[r2SCAN + SOC] AgVF6 (space group P4_2/mcm), electrons in the conduction band (remark: The undoped crystal's own electrons and holes change the coefficient by 10 μV/K or more up to 10¹⁹ per cm³ at 900 K, and the second set's often at heavier doping and lower temperature too. Those values, of which some even have their sign reversed, hang on the gap, and on giving electrons and holes the same relaxation time. r2SCAN usually makes a gap too narrow. HSE06 gives these bands a gap of 2.40 eV; The electrons are so heavy that they may hop rather than move in bands, which the calculation assumes): highest power factor over relaxation time (300 K) = 4.7 ×10¹⁰ W/(m K² s), highest power factor over relaxation time (600 K) = 3.6 ×10¹⁰ W/(m K² s), highest power factor over relaxation time (900 K) = 2.8 ×10¹⁰ W/(m K² s)
[HSE06 + SOC] Ga2P3O9F3 (space group P6_3/m), hole carriers (remark: The holes are so heavy that they may hop rather than move in bands, which the calculation assumes): highest power factor over relaxation time (300 K) = 4.7 ×10¹⁰ W/(m K² s), highest power factor over relaxation time (600 K) = 4.8 ×10¹⁰ W/(m K² s), highest power factor over relaxation time (900 K) = 5.0 ×10¹⁰ W/(m K² s)
[r2SCAN + SOC] CdSnAsP (space group Cc), electrons (remark: The undoped crystal's own electrons and holes change the coefficient by 10 μV/K or more up to 10¹⁸ per cm³ at 900 K, and the second set's often at heavier doping and lower temperature too. Those values hang on the gap, and on giving electrons and holes the same relaxation time. r2SCAN usually makes a gap too narrow. HSE06 gives these bands a gap of 0.74 eV): highest power factor over relaxation time (300 K) = 0.75 ×10¹⁰ W/(m K² s), highest power factor over relaxation time (600 K) = 2.1 ×10¹⁰ W/(m K² s), highest power factor over relaxation time (900 K) = 5.4 ×10¹⁰ W/(m K² s)
[r2SCAN + SOC] CaGeF6 (space group R-3), electrons in the conduction band: highest power factor over relaxation time (300 K) = 3.4 ×10¹⁰ W/(m K² s), highest power factor over relaxation time (600 K) = 9.3 ×10¹⁰ W/(m K² s), highest power factor over relaxation time (900 K) = 16 ×10¹⁰ W/(m K² s)
[HSE06 + SOC] BaLa2Se4 (space group I-42d), hole carriers: highest power factor over relaxation time (300 K) = 16 ×10¹⁰ W/(m K² s), highest power factor over relaxation time (600 K) = 34 ×10¹⁰ W/(m K² s), highest power factor over relaxation time (900 K) = 44 ×10¹⁰ W/(m K² s)
[HSE06 + SOC] Mg2SnSiP4 (space group I-4), electrons in the conduction band: highest power factor over relaxation time (300 K) = 8.0 ×10¹⁰ W/(m K² s), highest power factor over relaxation time (600 K) = 30 ×10¹⁰ W/(m K² s), highest power factor over relaxation time (900 K) = 57 ×10¹⁰ W/(m K² s)
[HSE06 + SOC] Ba6Te2Se3S (space group C2/m), holes: highest power factor over relaxation time (300 K) = 5.2 ×10¹⁰ W/(m K² s), highest power factor over relaxation time (600 K) = 15 ×10¹⁰ W/(m K² s), highest power factor over relaxation time (900 K) = 24 ×10¹⁰ W/(m K² s)
[r2SCAN + SOC] Ca6AlN5 (space group P6_3/mcm), hole carriers (remark: The undoped crystal's own electrons and holes change the coefficient by 10 μV/K or more up to 10¹⁹ per cm³ at 900 K, and the second set's often at heavier doping and lower temperature too. Those values, of which some even have their sign reversed, hang on the gap, and on giving electrons and holes the same relaxation time. r2SCAN usually makes a gap too narrow. HSE06 gives these bands a gap of 1.50 eV): highest power factor over relaxation time (300 K) = 9.9 ×10¹⁰ W/(m K² s), highest power factor over relaxation time (600 K) = 14 ×10¹⁰ W/(m K² s), highest power factor over relaxation time (900 K) = 15 ×10¹⁰ W/(m K² s)
[HSE06 + SOC] LaCoC2 (space group Cc), hole carriers: highest power factor over relaxation time (300 K) = 16 ×10¹⁰ W/(m K² s), highest power factor over relaxation time (600 K) = 29 ×10¹⁰ W/(m K² s), highest power factor over relaxation time (900 K) = 38 ×10¹⁰ W/(m K² s)
[r2SCAN + SOC] LiSmCu2P2 (space group P-3m1), hole carriers (remark: The undoped crystal's own electrons and holes change the coefficient by 10 μV/K or more up to 10²¹ per cm³ at 300 K, up to 10²¹ at 600 K and up to 10²¹ at 900 K, and the second set's often at heavier doping and lower temperature too. Those values, of which some even have their sign reversed, hang on the overlap, and on giving electrons and holes the same relaxation time. r2SCAN can close a real gap. In the DFT code and without spin-orbit coupling, HSE06 gives these bands no gap): highest power factor over relaxation time (300 K) = 1.5 ×10¹⁰ W/(m K² s), highest power factor over relaxation time (600 K) = 5.9 ×10¹⁰ W/(m K² s), highest power factor over relaxation time (900 K) = 13 ×10¹⁰ W/(m K² s)
[HSE06 + SOC] IrSbS (space group Pca2_1), electrons in the conduction band: highest power factor over relaxation time (with a coefficient of at least 100 microvolt per K, 300 K) = 3.2 ×10¹⁰ W/(m K² s), highest power factor over relaxation time (with a coefficient of at least 100 microvolt per K, 600 K) = 8.5 ×10¹⁰ W/(m K² s)
[r2SCAN + SOC] orthorhombic BiVO4, electrons in the conduction band: highest power factor over relaxation time (300 K) = 28 ×10¹⁰ W/(m K² s), highest power factor over relaxation time (600 K) = 44 ×10¹⁰ W/(m K² s), highest power factor over relaxation time (900 K) = 51 ×10¹⁰ W/(m K² s)
[HSE06 + SOC] chalcopyrite CuAlS2, electrons in the conduction band: highest power factor over relaxation time (with a coefficient of at least 100 microvolt per K, 300 K) = 8.3 ×10¹⁰ W/(m K² s)
[r2SCAN + SOC] CsH5P2O6 (space group C2/c), electrons in the conduction band: highest power factor over relaxation time (300 K) = 9.5 ×10¹⁰ W/(m K² s), highest power factor over relaxation time (600 K) = 21 ×10¹⁰ W/(m K² s), highest power factor over relaxation time (900 K) = 26 ×10¹⁰ W/(m K² s)
[r2SCAN + SOC] BiCuW2O8 (space group P-1), electrons (remark: The undoped crystal's own electrons and holes change the coefficient by 10 μV/K or more up to 10¹⁹ per cm³ at 900 K, and the second set's often at heavier doping and lower temperature too. Those values hang on the gap, and on giving electrons and holes the same relaxation time. r2SCAN usually makes a gap too narrow. HSE06 gives these bands a gap of 1.81 eV): highest power factor over relaxation time (300 K) = 13 ×10¹⁰ W/(m K² s), highest power factor over relaxation time (600 K) = 25 ×10¹⁰ W/(m K² s), highest power factor over relaxation time (900 K) = 29 ×10¹⁰ W/(m K² s)
[r2SCAN + SOC] Y2ZnTiO6 (space group P2_1/c), electrons in the conduction band: highest power factor over relaxation time (300 K) = 5.5 ×10¹⁰ W/(m K² s), highest power factor over relaxation time (600 K) = 11 ×10¹⁰ W/(m K² s), highest power factor over relaxation time (900 K) = 13 ×10¹⁰ W/(m K² s)
[HSE06 + SOC] SrTi2O5 (space group C2), holes: highest power factor over relaxation time (300 K) = 6.9 ×10¹⁰ W/(m K² s), highest power factor over relaxation time (600 K) = 10 ×10¹⁰ W/(m K² s), highest power factor over relaxation time (900 K) = 13 ×10¹⁰ W/(m K² s)
[r2SCAN + SOC] TiRhAs (space group Pnma), electrons in the conduction band (remark: The undoped crystal's own electrons and holes change the coefficient by 10 μV/K or more up to 10²⁰ per cm³ at 300 K, up to 10²¹ at 600 K and up to 10²¹ at 900 K, and the second set's often at heavier doping and lower temperature too. Those values, of which some even have their sign reversed, hang on the overlap, and on giving electrons and holes the same relaxation time. r2SCAN can close a real gap. HSE06 gives these bands no gap): highest power factor over relaxation time (300 K) = 3.9 ×10¹⁰ W/(m K² s), highest power factor over relaxation time (600 K) = 5.1 ×10¹⁰ W/(m K² s), highest power factor over relaxation time (900 K) = 2.4 ×10¹⁰ W/(m K² s)
[r2SCAN + SOC] SrPdP2O7 (space group Imma), holes (remark: The undoped crystal's own electrons and holes change the coefficient by 10 μV/K or more up to 10¹⁹ per cm³ at 900 K, and the second set's often at heavier doping and lower temperature too. Those values hang on the gap, and on giving electrons and holes the same relaxation time. r2SCAN usually makes a gap too narrow. HSE06 gives these bands a gap of 2.55 eV): highest power factor over relaxation time (300 K) = 24 ×10¹⁰ W/(m K² s), highest power factor over relaxation time (600 K) = 33 ×10¹⁰ W/(m K² s), highest power factor over relaxation time (900 K) = 39 ×10¹⁰ W/(m K² s)
[HSE06 + SOC] α-CsSnBr3, electrons in the conduction band: highest power factor over relaxation time (300 K) = 3.2 ×10¹⁰ W/(m K² s), highest power factor over relaxation time (600 K) = 16 ×10¹⁰ W/(m K² s), highest power factor over relaxation time (900 K) = 36 ×10¹⁰ W/(m K² s)
[r2SCAN + SOC] HoBi2O4Br (space group P4/mmm), electrons in the conduction band: highest power factor over relaxation time (300 K) = 2.4 ×10¹⁰ W/(m K² s), highest power factor over relaxation time (600 K) = 6.4 ×10¹⁰ W/(m K² s), highest power factor over relaxation time (900 K) = 11 ×10¹⁰ W/(m K² s)
[HSE06 + SOC] TlCu3Se2 (space group C2/m), holes: highest power factor over relaxation time (300 K) = 11 ×10¹⁰ W/(m K² s), highest power factor over relaxation time (600 K) = 22 ×10¹⁰ W/(m K² s), highest power factor over relaxation time (900 K) = 33 ×10¹⁰ W/(m K² s)
[HSE06 + SOC] P-AuBr, electrons in the conduction band: highest power factor over relaxation time (with a coefficient of at least 100 microvolt per K, 300 K) = 14 ×10¹⁰ W/(m K² s)
[r2SCAN + SOC] Ba3SnTeS4 (space group Cmcm), hole carriers: highest power factor over relaxation time (300 K) = 14 ×10¹⁰ W/(m K² s), highest power factor over relaxation time (600 K) = 23 ×10¹⁰ W/(m K² s), highest power factor over relaxation time (900 K) = 26 ×10¹⁰ W/(m K² s)